DFT results

r2SCAN predicts that ScMoN2 (R-3m, #166) has an electronic density of states at the Fermi level N(EF) of 0.22 per eV per atom.
r2SCAN predicts that Sr5Cu2In (I4/mcm, #140) has an electronic density of states at the Fermi level N(EF) of 0.61 per eV per atom.
r2SCAN gives Pd4Au5 (Immm) a formation energy of -0.09 eV per atom.
r2SCAN predicts that SrNi5P3 (Cmcm) has a mean Bader charge on strontium atoms of 1.39 e, a mean Bader charge on nickel atoms of 0.09 e and a mean Bader charge on phosphorus atoms of -0.61 e.
r2SCAN predicts that Tl2U3O8(IO3)4 (P-1, #2) has an electron DOS mass mde of 23 m₀, a conduction-band effective DOS at 300 K of 2.8e+21 cm⁻³, an energy separation to the next conduction band of 0.00 eV, an effective hole mass of 7.2 m₀, a density-of-states mass md* for holes of 7.3 m₀ and an effective density of states for holes at T = 300 K of 5e+20 cm⁻³.
r²SCAN+U+rVV10 predicts that Cs4KMn3Br12 (Im-3m, #229) has a net magnetization of 0.70 μB/atom.
r2SCAN gives BeAm2Si2O7 (P-421m) an electron effective mass m* of 0.54 m₀.
r2SCAN gives Y4Fe4Co12B3C (P-6m2) a worst-axis resistivity scaling figure of merit ρ0 × λ of 22.8 ×10⁻¹⁶ Ω m².